Simulation summary

Compound; Theory; Remark; Result; experimental value
TiIr3 on InP(001); r²SCAN with HSE06 band edges; this method failed its lab check; "n-type Schottky barrier height 0.44 eV; p-type Schottky barrier height 0.90 eV"; -
Pd contact on 6H-SiC(000-1); r²SCAN with HSE06 band edges; this method failed its lab check; "n-type Schottky barrier height 1.00 eV; p-type Schottky barrier height 1.91 eV"; Pd on SiC (6H): Schottky barrier for electrons = 1.3 eV ((0001) face, n-type, laterally homogeneous, image-force lowering not corrected, BEEM)
Pt6Si5(001) on top of BaBiO3(001); r²SCAN+rVV10 with HSE06 band edges; this method failed a lab check: a barrier's change between two metals on one substrate; "n-type Schottky barrier height 0.28 eV; p-type Schottky barrier height 0.31 eV"; -
Ta on GaAs(001); r²SCAN with HSE06 band edges; "this method failed a lab check: a barrier's change between two contacts on one III–V crystal; this method failed a lab check: a barrier's change between two nitrides or other such compounds on Si or Ge"; "n-type Schottky barrier height 0.66 eV; p-type Schottky barrier height 0.56 eV"; Ta on GaAs: Schottky barrier for electrons = 0.86 eV (298 K, sputtered contact, as-deposited, heavily doped n-type, C-V)
HfRh3 on Ga2AsP(001); r²SCAN with HSE06 band edges; this method failed its lab check; "n-type Schottky barrier height 1.04 eV; p-type Schottky barrier height 0.76 eV"; -
Ni(111) on a zircon-structured ScPO4(100) substrate; r²SCAN+rVV10 with HSE06 band edges; -; n-type Schottky barrier height 2.29 eV; -
PtSn2 on ZnTe(001); r²SCAN with HSE06 band edges; this method failed its lab check; "n-type Schottky barrier height 1.29 eV; p-type Schottky barrier height 0.67 eV"; -
Zr2Pd on O-terminated diamond(001); r²SCAN with HSE06 band edges; this method failed its lab check; "n-type Schottky barrier height 3.08 eV; p-type Schottky barrier height 2.22 eV"; -
FeNi3(110) on top of B6O(01-12); r²SCAN+rVV10 with HSE06 band edges; this method failed a lab check: a barrier's change between two metals on one substrate; "n-type Schottky barrier height 1.13 eV; p-type Schottky barrier height 1.67 eV"; -
TiGe2 on Ge(001); r²SCAN with HSE06 band edges; -; "n-type Schottky barrier height 0.61 eV; p-type Schottky barrier height 0.04 eV"; -
Ccce AuSn4(001) on P42/mnm TiO2(110); r²SCAN+rVV10 with HSE06 band edges; this method failed a lab check: a barrier's change between two metals on one substrate; "n-type Schottky barrier height 0.43 eV; p-type Schottky barrier height 2.94 eV"; -
Zn0.7Al0.3O1.15/GaN; r²SCAN with hybrid band edges; "a learned potential made the glass; this method failed a lab check: barrier for electrons"; conduction band offset of Zn0.7Al0.3O1.15 with respect to GaN 0.379 eV; -
BaSi on Si(111), with segregated Ge; r²SCAN with HSE06 band edges; this method failed its lab check; "n-type Schottky barrier height 0.57 eV; p-type Schottky barrier height 0.55 eV"; -
Er on GaP(110); r²SCAN with HSE06 band edges; "this method failed a lab check: a barrier's change between two contacts on one III–V crystal; this method failed a lab check: a barrier's change between two nitrides or other such compounds on Si or Ge; 4f levels left out"; "n-type Schottky barrier height 1.00 eV; p-type Schottky barrier height 1.23 eV"; -
Hf2Ga on 6H-SiC(000-1); r²SCAN with HSE06 band edges; this method failed its lab check; "n-type Schottky barrier height 0.14 eV; p-type Schottky barrier height 2.77 eV"; -
Ra(100) on top of AlAs(110); r²SCAN+rVV10 with HSE06 band edges; this method failed a lab check: a barrier's change between two metals on one substrate; "n-type Schottky barrier height 0.69 eV; p-type Schottky barrier height 1.28 eV"; -